Computed values

LaHfIn6 (P4/mmm, No. 123)
functional: r2SCAN
reflectance at a wavelength of 450 nm: 63 %
reflectance at a wavelength of 550 nm: 66 %
reflectance at a wavelength of 633 nm: 66 %
reflectance at a wavelength of 650 nm: 66 %

Ba2Rh5Si4 (Fmmm, No. 69)
functional: r2SCAN
Ba 5d partial density of states at the Fermi level per eV per Ba atom: 0.50
Rh 4d partial density of states at the Fermi level per eV per Rh atom: 0.49
Si 3p partial density of states at the Fermi level per eV per Si atom: 0.42

CaPd3 (Pm-3m, No. 221)
functional: r2SCAN
wavelength of the reflectance dip: 610 nm
reflectance at the dip: 47 %

SrNiBi3 (Pmn21, No. 31)
functional: r²SCAN+rVV10
formation energy per atom: -0.36 eV/atom